First-principles data

Ga1 In1 P1 Sb1 (Pmm2)
functional: r²SCAN+D3(BJ)
remark: doubtful: it includes the strain energy of another functional's geometry
energy relative to the composition-weighted average of Ga2PSb and In2PSb in their P-4m2 forms: 21.84 meV atom⁻¹